First-principles data

formula; case; method; remark; Rh 3d5/2 binding energy (referenced to the Fermi level, calibrated to one measured line) [eV]; Rh 3d5/2 chemical shift referenced to the substrate's own Rh 3d5/2 line [eV]
clean Rh(111) surface; "surface Rh atom (bonded to 9 Rh, and to O of the adsorbate; 0.1 Å above the adsorbate-free surface's top heavy atom; one of 3 alike) beside intact adsorbed Ti(OMe)4, surface coverage 1.01 nm⁻²"; RPBE ΔSCF on r2SCAN+rVV10 geometries; its lab check passed, but had no case like this; 307.10; -0.12